Calculated properties

Compound & Symmetry & Theory & Bulk modulus B [GPa] \\
\hline
Cu$_2$GaS$_3$ & No. 44 & r²SCAN & 86 \\
AgGe3Te4 & Pm & r²SCAN+rVV10 & 46 \\
Mg2GaPN4 & Pmn21 & r²SCAN & 171 \\
K$_8$Sb$_4$Sn & No. 227 & r²SCAN+rVV10 & 16 \\
NdZn$_3$ & No. 62 & r²SCAN & 70 \\
IrNbZr$_2$ & No. 123 & r²SCAN & 162 \\
La$_2$Mg$_4$PtRh & No. 38 & r²SCAN & 60 \\
C$_9$H$_8$BrNO$_2$ & No. 2 & r²SCAN+rVV10 & 15 \\
AgGaLa$_2$S$_5$ & No. 36 & r²SCAN & 66 \\
FeN$_6$Ti$_5$ & No. 12 & r²SCAN & 284 \\
GeSSc$_4$Se$_2$ & No. 10 & r²SCAN & 88 \\
AgZn$_2$Zr & No. 225 & r²SCAN & 115 \\